Simulation summary

defect chalcopyrite CdAl2Te4 (I-4)
functional: derived from HSE06, and from the study of doping limits (r2SCAN, against HSE06's band edges)
span between the two doping limits: 1.60 eV

Ge4Se3S (Pmn21)
functional: derived from HSE06, and from the study of doping limits (r2SCAN, against HSE06's band edges)
span between the two doping limits: 0.47 eV